an O vacancy near the interface of nitrided SiO2 on 4H-SiC(11-20), 3.4 Å into the amorphous SiO2 from interface 1, at a site bonded to 2 Si / r²SCAN (remark: one site in one model; the same calculation in HSE06 missed its lab check) / effective Hubbard correlation energy U of the defect at charge +1 -0.89 eV